First-principles data

We ran r2SCAN on HSE06 geometries on a defect pair of a substitutional La impurity at the Hf site and a vacancy on the O sublattice (LaHf–VO) in monoclinic hafnium dioxide (charge -2, spin 1/2, on the O site with 3 Hf at a mean 2.08 Å, about C1 symmetry, nucleus: Hf with 7 O at 2.10 to 2.24 Å, 3.27 Å from the atom with the most spin) (remark: hardly checked against measurements for such a metal; the orbital term is left out, and may be large; the isotropic part lacks core polarization) and found that its isotropic ¹⁷⁷Hf hyperfine coupling a is -16.6 MHz and its axial ¹⁷⁷Hf hyperfine coupling b (A∥ = a + 2b) is 4.00 MHz.